Calculated properties

With PET-MAD-S 1.6 (machine-learned potential), we obtain for the Hf2Au(110) surface in I4/mmm (11.3 Å film) a surface energy σ of 2.09 J/m2.

Calculations on F substituting for O (next to 1 Pd) in Ba2PdO3 in Immm (1 in 15) with LDA yield a density of states N(E) averaged over approximately E_F ± 0.4 eV of 0.170 states/eV per atom.